At the r2SCAN+rVV10 level, the etch step (*O)2SiF2 + HF(g) + NH3(g) → (*O)SiF3 + *OH + NH3(g) (HF breaking the Si-O back bond, with NH3 as the proton's relay; once the site has reacted with 1 HF) on α-cristobalite SiO2(101) with 4.9 NH2 per nm² (periodic slab with a lateral area of 1.63 nm²) (remark: the surface is metastable, as it has a lower form) shows a change in zero-point energy on co-adsorption of the two molecules before they react of 0.15 eV.
At the r2SCAN+rVV10 level, the etch step *Al + *OH + HF(g) + H2O(g) → *Al-F + H2O(g) + H2O(g) (HF turning OH into H2O, with H2O as the proton's relay) on hydroxylated α-Al2O3(1-102) with surface densities of 4.1 nm⁻² terminal OH and 4.1 nm⁻² bridging OH (periodic slab with a lateral area of 1.22 nm²) shows a change in zero-point energy on co-adsorption of the two molecules before they react of 0.22 eV and a ΔE_ZPE (separated reactants → separated products) of 0.01 eV.